First-principles data

Fe-Ga-Al compound FeGa2Al6 (P-62m, #189) by WC => net magnetic moment μ 0.0 μB/atom